InAlPAs(11-20) surface in R3m, thickness t = 8.2 Å | SevenNet-l3i5 (machine-learned potential) | surface energy 0.52 J/m2
rock-salt ScN in Fm-3m, (110) surface, 11.1 Å film | PBE+D2 (remark: doubtful: it includes the strain energy of another functional's geometry) | surface energy 3.19 J/m2